Calculated properties

| formula | symmetry | functional | result |
|---|---|---|---|
| YSc2AlN4 | I4/mmm | SevenNet-l3i5 (machine-learned potential) | bulk modulus 185 GPa |
| CaCdNi5Zn5 | P3m1 | MACE-MPA-0 (machine-learned potential) | formation energy -0.1 eV per atom |